DFT results

We ran PBE0-D3(BJ) on the gas-phase reaction Hf(OtBu)4 + HF → HfF(OtBu)3 + tBuOH and found that its size of the imaginary frequency along the reaction coordinate at the transition state is 186 1/cm, its F-H distance of the breaking bond at the TS is 1.079 Å, its Hf-O distance of the breaking bond at the TS is 2.074 Å, its transition-state O-H bond length (bond being formed) is 1.275 Å and its transition-state Hf-F bond length (bond being formed) is 2.376 Å.
When the gas-phase reaction Al(C2H5)I2 → AlHI2 + C2H4 is calculated with PBE0-D3(BJ), the imaginary-mode wavenumber at the first-order saddle point, sign dropped is 658 1/cm, the length of the breaking C-H bond in the transition state is 1.751 Å, the length of the breaking Al-C bond in the transition state is 2.104 Å and the forming Al-H bond distance at the TS is 1.649 Å.
When the gas-phase reaction Si(iBu)F3 → SiHF3 + Me2C=CH2 is calculated with PBE0-D3(BJ), the size of the imaginary frequency along the reaction coordinate at the transition state is 538 1/cm, the C-H distance of the breaking bond at the TS is 1.883 Å, the Si-C distance of the breaking bond at the TS is 2.036 Å and the transition-state Si-H bond length (bond being formed) is 1.568 Å.
We ran PBE0-D3(BJ) on the gas-phase reaction ZrCl3(NEt2) → ZrHCl3 + EtN=CHMe and found that its size of the imaginary frequency along the reaction coordinate at the transition state is 198 1/cm, its C-H distance of the breaking bond at the TS is 1.910 Å, its Zr-N distance of the breaking bond at the TS is 2.292 Å and its transition-state Zr-H bond length (bond being formed) is 1.882 Å.